Computed values

When a C atom (in a molecule with no bond to the surface; bonded to H, 2 C and Mo; one of 12 alike) of intact adsorbed Mo(C6H6)2 on amorphous SiO2 with 4.1 OH per nm² (coverage 0.69 per nm²) is calculated with r2SCAN ΔSCF on r2SCAN+rVV10 geometries (remark: not checked against measurements; one small patch, and a learned potential made the glass; the surface is metastable, as it has a lower form), the core-level C 1s binding-energy shift (relative to C bonded to H, 2 C and Mo in gaseous Mo(C6H6)2) is 0.12 eV, the initial-state part of the C 1s shift (relative to C bonded to H, 2 C and Mo in gaseous Mo(C6H6)2) is 0.70 eV and the final-state (screening) part of the C 1s shift (relative to C bonded to H, 2 C and Mo in gaseous Mo(C6H6)2) is -0.58 eV.
When a C atom (in C6H16HfN2; bonded to 2 H, N and C; C-N 1.49 Å, C-C 1.53 Å) of the adsorbed product of the step O-H* + O-Hf(NEtMe)3* → (O)2Hf(NEtMe)2* + HNEtMe (earlier: Hf(NEtMe)4 binds at O-H and loses NEtMe as HNEtMe) on OH-terminated m-HfO2(-111) (terminal OH: 2.3 nm⁻², bridging OH: 2.3 nm⁻²) (surface concentration Γ = 0.76 nm⁻²) is calculated with HSE06 ΔSCF on r2SCAN+rVV10 geometries (remark: not checked against measurements; the product may have lower forms), the C 1s CLS relative to C bonded to 2 H, one N and one C in an isolated Hf(NEtMe)4 molecule is -0.89 eV.
We ran HSE06 ΔSCF on r2SCAN+rVV10 geometries on a C atom (in C6H10; bonded to 2 C, and to Si of the surface; one of 2 alike) of reacted 3-hexyne (inserted into a surface Si-Si bond) on (OH + H)/Si(100)-(2×1) (one pair per dimer, all OH on one side of the row) (surface concentration Γ = 0.85 nm⁻²) (remark: not checked against measurements; other products may be lower) and found that its core-level C 1s binding-energy shift (relative to C bonded to 2 C in gaseous hexyne) is -1.62 eV.
When a C atom (bonded to 3 H and N; 1.9 Å above the adsorbate-free surface's top heavy atom; one of 7 alike) of intact adsorbed Sn(NMe2)4 on Ru(0001), with a quarter layer of O in hcp hollows (2×2) (coverage 0.99 per nm²) is calculated with r2SCAN ΔSCF on r2SCAN+rVV10 geometries (remark: not checked against measurements; at best metastable, as a reacted form is lower; a bond of the surface opens), the C 1s binding energy shift with respect to C bound to 3 H and one N in gas-phase TDMASn after adding the work function of the adsorbate-free surface is -1.37 eV, the ΔE_initial(C 1s) relative to C bonded to 3 H and N in Sn(NMe₂)₄(g), after adding the work function Φ of the adsorbate-free surface is 0.77 eV and the final-state (screening) part of the C 1s shift (relative to C bonded to 3 H and N in gaseous Sn(NMe2)4, after adding the adsorbate-free surface's work function) is -2.14 eV.
When a C atom (in C12H31N4W; bonded to 3 H and N; 0.9 Å above the adsorbate-free surface's top heavy atom) of reacted W(NtBu)2(NMe2)2 (turned into C12H31N4W (with H from the slab, on O)) on Al2O3 (amorphous, 7.2 surface OH per nm²) (surface concentration Γ = 0.45 nm⁻²) is calculated with r2SCAN ΔSCF on r2SCAN+rVV10 geometries (remark: not checked against measurements; one small patch, and a learned potential made the glass; the surface is metastable, as it has a lower form; other products may be lower), the core-level C 1s binding-energy shift (relative to C bonded to 3 H and N in gaseous W(NtBu)2(NMe2)2) is 0.67 eV, the initial-state part of the C 1s shift (relative to C bonded to 3 H and N in gaseous W(NtBu)2(NMe2)2) is 1.29 eV and the final-state (screening) part of the C 1s shift (relative to C bonded to 3 H and N in gaseous W(NtBu)2(NMe2)2) is -0.62 eV.